Hf4RuRh3 (space group I4/mmm, #139), Nb(Hf) defect, 1 in 16
functional: SOGGA
ΔE_sub: 1.38 eV

ZnCdTe2 (space group R3m, #160), Sb(Zn) defect, 1 in 7
functional: vdW-DF-cx
remark: doubtful: it includes the strain energy of another functional's geometry
ΔE_sub: 1.93 eV

Pb2TiNbO6 (space group P4/mmm), Zr substituting for Ti, 1 in 4
functional: r2SCAN meta-GGA
ΔE_sub: -0.32 eV

CaYNi2As2 (space group P63/mmc, #194), Zn(Ni) defect, 1 in 12
functional: DFT (PBEsol)
ΔE_sub: 0.41 eV

IrIn8O8 (space group I4/mmm, #139), Ge(In) defect (site 2 of 2), 1 in 16
functional: r2SCAN meta-GGA
ΔE_sub: -0.37 eV

La2Rh4Ge3Si (space group P-4m2, #115), Ag(Rh) defect (site 1 of 3), 1 in 16
functional: DFT (PBEsol)
ΔE_sub: 1.50 eV

NbWAlC (space group P-3m1, #164), Hg(Al) defect, 1 in 8
functional: r2SCAN meta-GGA
ΔE_sub: 1.24 eV

Rh6SnSb (space group Fm-3m), In substituting for Sn, 1 in 4
functional: r2SCAN meta-GGA
ΔE_sub: 0.43 eV

Zr3AlN (space group Cmcm), W substituting for Zr (15-fold site), 1 in 18
functional: HSE06 hybrid DFT
ΔE_sub: 1.93 eV

Hf3ZrS3Se5 (space group P1, #1), I(Se) defect (site 1 of 5), 1 in 10
functional: r2SCAN meta-GGA
remark: doubtful: it includes the strain energy of another functional's geometry
ΔE_sub: 0.68 eV

Bi4As2S3 (space group P-3m1, #164), Te(As) defect, 1 in 8
functional: r2SCAN+D3(BJ)
ΔE_sub: 0.26 eV

MgZn2Te3 (space group Cc), Br substituting for Te (site 3 of 3), 1 in 18
functional: PET-OMAD-S (machine-learned potential)
ΔE_sub: -0.19 eV

Zr5Ge3 (space group P63/mcm, #193), Si(Ge) defect, 1 in 12
functional: PET-OMat-S (machine-learned potential)
ΔE_sub: -0.03 eV

W2S3Se (space group P1), Te substituting for S (site 2 of 3), 1 in 18
functional: rVV10
ΔE_sub: 1.54 eV

ScTiCu4GaAl (space group P4/mmm, #123), Sn(Al) defect, 1 in 4
functional: HSE06 hybrid DFT
ΔE_sub: 0.57 eV

D0c Pt3Al, Na(Al) defect, 1 in 8
functional: r2SCAN meta-GGA
ΔE_sub: 2.70 eV